- Zr impurity at the Sigma 3 (111) symmetric tilt boundary about [1-10] in bcc Mo, replacing the most tightly squeezed molybdenum atom, one solute atom for every 0.69 nm²: r2SCAN (remark: this method missed its lab check) segregation energy ΔE_seg from a bulk Mo substitutional site (negative if bound) 0.79 eV